DFT results

crystal, method, energy relative to the initial configuration [eV]
"Si: the Si(001) surface with 1 Br, 1 P and 1 Si added, structure 03828a", r2SCAN, -0.51
"MoSe2: monolayer MoSe2 with 3 H added and 2 Se removed, structure b307d4", PBEsol, 0.65
"HfO2: monoclinic HfO2 with 1 Si added, and 1 Hf and 2 O removed, in charge state +2, structure 54ad15", PBEsol, 0.03
"Al2O3: the α-Al2O3(0001) surface with 2 Cl and 2 H added, and 1 O removed, structure 64676c", r2SCAN, -0.13
"Ru: the Ru(0001) surface with 1 O and 2 H added, structure dfec28", PBEsol, -1.32
"Cu: the Cu(111) surface with 2 C and 2 O added, and 1 Cu removed, structure 05a238", PBEsol, -0.39
"SiO2: α-quartz with 3 C added, structure c0c0ee", PBEsol, -0.88
"ZrO2: monoclinic ZrO2 with 2 Al and 1 Cl added, and 2 Zr removed, in charge state −1, structure a9ac35", PBEsol, -0.08
"In2O3: In2O3 with 1 Al, 1 N and 2 H added, and 1 In removed, in charge state −1, structure df05c9", PBEsol, -4.13
"SiC: 4H-SiC with 1 C, 1 N and 1 O added, and 2 Si removed, structure 5525fc", PBEsol, -14.89
"1L-WS₂ (+1 Au, +1 P, +1 W, −2 S), config. 519003", PBEsol, -6.80
"GaN: GaN with 1 Mg, 2 O and 1 H added, and 1 N removed, in charge state −2, structure 88f329", PBEsol, -1.90
"MoS2: monolayer MoS2 with 3 O and 1 Si added, structure 87abb1", PBEsol, -0.33
"MgO: MgO with 1 B, 1 O and 2 H added, and 2 Mg removed, in charge state −1, structure 3fa5a7", PBEsol, -6.43
"TiN: the TiN(001) surface with 2 O, 1 W and 3 H added, structure 16208d", PBEsol, -9.04